Calculated properties

DFT (r2SCAN) gives ordered Hf1.5Ti0.5Pb (space group Fmm2, No. 42) a calculated band gap of 0.00 eV. rev-vdW-DF2 gives CsIn4Br5 (space group I4/m) (on the lattice of CsIn4I5) a calculated band gap of 2.23 eV. hybrid DFT (HSE06) predicts that Zn2Ag (space group P-3m1, No. 164) has a calculated band gap of 0.00 eV. hybrid DFT (HSE06) gives SrCsCO3F (space group P-6m2, No. 187) a calculated band gap of 6.06 eV. hybrid DFT (HSE06) predicts that Ca2N2S (space group C2/c, No. 15) (remark: doubtful) has a calculated band gap of 0.21 eV. hybrid DFT (HSE06) predicts that ScLaRb2S4 (space group P-3m1, No. 164) (using the Rb2YScS4 cell parameters) has a calculated band gap of 2.82 eV. hybrid DFT (HSE06) gives HgLi2SiSe2Te2 (space group Fmm2, No. 42) a calculated band gap of 1.38 eV. hybrid DFT (HSE06) gives BaCa8P6 (space group R-3) a calculated band gap of 2.14 eV.